| Crystal | Space group | Case | Method | Result |
|---|---|---|---|---|
| NiCu5Al4 | Cm | neutral Cu vacancy (next to 6 Al, 4 Cu and 2 Ni), 30-atom cell | HSE | near-Fermi-level density of states (DOS, window half-width ≈ 0.4 eV) 0.265 states/eV per atom |
| monoclinic Ba2SrEuPd4Zn4 | C2/m | - | MACE-MPA-0 (machine-learned potential) | volume 25.6 Å³ per atom |
| monoclinic Sr2AlBiO6 | P21/c | neutral vacancy on the Bi sublattice, supercell size: 40 atoms | r²SCAN | largest local magnetic moment (spin contribution) 0.663 μ_B |
| triclinic V9Zn2Si16 | P1 | close dopant pair | BEEF-vdW | near-Fermi-level density of states (DOS, window half-width ≈ 0.4 eV) 0.477 states/eV per atom |